Calculated properties

PBE run on osmium (Os) (P63/mmc), biaxially strained by +3% in the (11-20) plane finished: strain normal to the (11-20) plane = -1.500 %